CeNpN3 [Pnma], 237Np Mössbauer spectrum by DFT (r2SCAN) -> isomeric shift of Np referred to NpAl<sub>2</sub> -49 mm/s